Crystal	Space group	System	Theory	Remark	Result
amorphous In-Ga-Zn oxide (In:Ga:Zn = 2:3:1)	-	O atom (neighbours Ga at 1.91 Å (which has 4 O), Zn at 2.08 Å (4 O), In at 2.25 Å (5 O), In at 2.31 Å (5 O); 2.26 Å from the defect) at an O vacancy (charge +2; the missing O was bonded to 1 In and 2 Ga; nearest metals In at 2.2 Å, Ga at 2.2 Å, Ga at 2.3 Å, In at 3.4 Å and Zn at 3.4 Å)	HSE06 ΔSCF on r²SCAN geometries	not checked against measurements; a learned potential made the glass; without the cell's charged background, about 0.2 eV higher per unit of positive charge	core-electron binding energy shift ΔCEBE of O 1s from the O mean in the defect-free film 0.53 eV
metal-insulator-metal structure with Pt(111) electrodes and an amorphous SiO2 dielectric	-	O atom (bonded to 1 Si at 1.59 Å and 1 Pt at 2.00 Å with an angle of 132°; 1.8 Å into the amorphous SiO2 from the electrode's outer plane) in a stack	LAK ΔSCF on r²SCAN geometries	atoms' shifts narrowly missed their lab check; one small model of the interface; the stack has a lower, rebuilt form; the shift's zero is unsure by a few tenths of an eV	O 1s binding energy shift relative to the average in amorphous SiO2 at 3 to 5.5 Å from the metal -2.77 eV
amorphous HfO2 on single-layer WS2	-	O atom (bonded to 3 Hf at 2.15 to 2.31 Å; 0.0 Å from the defect's centre; 2.0 Å into the amorphous HfO2 from the interface) at an O dangling bond (backed by three Hf) (charge -1; 2.0 Å into the amorphous HfO2 from the interface) in a stack	PBEsol ΔSCF on HSE06+D3(BJ) geometries	atoms' shifts narrowly missed their lab check; one small model of the interface	ΔBE (O 1s, same atom, with defect minus without) -2.30 eV; O 1s initial-state shift referenced to the same atom without the defect -1.54 eV; contribution of final-state screening to the oxygen 1s XPS shift compared with the same atom without the defect -0.76 eV
bilayer of a-ZrO2 on top of a-Al2O3	-	O atom (bonded to 3 Al at 1.77 to 1.80 Å; 4.7 Å from the defect's centre; 3.4 Å into the amorphous Al2O3 from the interface) at an O vacancy (charge 0; 5.2 Å into the amorphous Al2O3 from the interface) in a stack	r²SCAN ΔSCF on HSE06 geometries	atoms' shifts narrowly missed their lab check; one small model of the interface; includes this model's interface dipole	O 1s chemical shift from the average binding energy in the bulk-like region of the amorphous ZrO2 in the absence of the defect 0.80 eV
monoclinic zirconium dioxide	P2_1/c	point defect Hg_{Zr}, charge -2, atom: O with 2 Zr at 1.97 to 2.08 Å and 1 Hg at 2.22 Å, 2.2 Å from the defect	r²SCAN ΔSCF	such values missed their lab check	ΔE_B(O 1s) relative to the same site in the perfect lattice -0.80 eV; O 1s core-level binding energy shift relative to the average over O sites in the perfect crystal -1.02 eV; O 1s BE shift due to initial-state effects, relative to the same lattice site in the pristine bulk -0.60 eV; screening contribution to the O 1s binding-energy shift with respect to the corresponding site in the pristine crystal -0.20 eV
amorphous oxide of In and Ga in the atomic ratio 2:1	-	O atom (of a hydroxyl; neighbours Ga at 1.98 Å (which has 3 O), In at 2.28 Å (5 O), In at 2.30 Å (6 O); H at 1.009 Å; 1.01 Å from the defect) at interstitial H (charge -1; as a hydroxyl; nearest metals Ga at 2.4 Å, In at 2.7 Å, In at 2.8 Å, In at 2.8 Å and In at 3.2 Å)	LAK ΔSCF on r²SCAN geometries	a learned potential made the glass; it may ionize in a larger cell; metals trap two of the electrons, and in HSE06 such forms are almost never as stable as charge +1; without the cell's charged background, about 0.2 eV higher per unit of positive charge	core-electron binding energy shift ΔCEBE of O 1s from the O mean in the defect-free film 1.31 eV
amorphous oxide of In and Ga in the atomic ratio 1:5	-	O atom (neighbours Ga at 1.83 Å (which has 4 O), Ga at 1.90 Å (4 O), Ga at 2.05 Å (4 O); 2.29 Å from the defect) at an O vacancy holding one H (charge -1; as H on metal; the missing O was bonded to 3 Ga; nearest metals Ga at 1.8 Å, Ga at 1.9 Å, Ga at 2.2 Å, Ga at 3.3 Å and Ga at 3.9 Å)	LAK ΔSCF on r²SCAN geometries	not checked against measurements; a learned potential made the glass; metals trap two of the electrons, and in HSE06 such forms are almost never as stable as charge +1; without the cell's charged background, about 0.2 eV higher per unit of positive charge	core-electron binding energy shift ΔCEBE of O 1s from the O mean in the defect-free film 0.16 eV
rutile tin dioxide	P4_2/mnm	vanadium replacing Sn, charge +1, atom: O with 1 V at 1.88 Å and 2 Sn at 2.14 to 2.15 Å, 1.9 Å from the defect	r²SCAN ΔSCF	such values missed their lab check	binding-energy shift of the O 1s photoemission peak from its position in the defect-free material 0.24 eV; O 1s BE shift due to initial-state effects, relative to the perfect lattice 0.87 eV; final-state term of the O 1s CLS (referenced to the defect-free bulk) -0.63 eV